{"formula": "tetragonal Nb₄N₅", "sg": "#87", "xc": "DFT-PBEsol", "density of states within about 0.2 eV of the Fermi energy [states/eV per atom]": 0.209}
{"formula": "tetragonal Fe₂YSi₂ (100)", "sg": "#139", "case": "t_film = 3.9 Å", "xc": "DFT-PBE", "remark": "doubtful", "density of states within about 0.2 eV of the Fermi energy [states/eV per atom]": 1.388}